formula  space group  case  functional  result
V4Co5Sb5  I-4  -  DFT-PBEsol  calculated Eg (direct) 0.920 eV
Li6TaBiO8  Fmm2  -3% uniaxial deformation along [010], cell otherwise fixed  hybrid DFT (HSE06)  calculated Eg (direct) 3.996 eV; energy relative to the unstrained structure 5.289 meV per atom; uniaxial tensile stress (negative in compression) -5.982 GPa
Ag2HfWO6  R3  -  DFT-PBEsol  calculated Eg (direct) 2.048 eV
SnSi3As4S4  P1  -  HSE06+D3(BJ)  calculated Eg (direct) 1.911 eV